First-principles data

* Nb2N [P-31m], C bound to the Nb vacancy, C next to 5 Nb and 2 N: RPBE on rescaled r²SCAN geometries (remark: not checked against measurements; the lowest interstitial has a host atom off its site, which may take a high barrier to reach; in the undisturbed crystal it would dissolve less, bind to vacancies more strongly and perhaps move faster; a site further from the vacancy may bind it more) binding energy of interstitial C to the vacancy (positive if they attract, without zero-point energy) -0.02 eV, binding energy of interstitial C to the vacancy (positive if they attract, with zero-point energy from r2SCAN) -0.02 eV
* Ta5N6 [P6_3/mcm], C bound to the N vacancy, C next to 5 Ta and 1 N: r²SCAN (remark: not checked against measurements; the real crystal is probably full of vacancies, unlike this ideal one) binding energy of interstitial C to the vacancy (positive if they attract, without zero-point energy) 5.30 eV, binding energy of interstitial C to the vacancy (positive if they attract, with zero-point energy) 5.31 eV